Compound  Space group  System  Theory  Remark  Result
tetragonal CrAlF$_6$  P4/mmm, no. 123  120° spin-spiral state  r2SCAN  -  net magnetic moment 0.00 μB per atom
tetragonal SrAg$_4$  I4/mmm, no. 139  -  PET-MAD-S 1.6 (machine-learned potential)  without LO-TO splitting  highest zone-center phonon frequency 169 cm⁻¹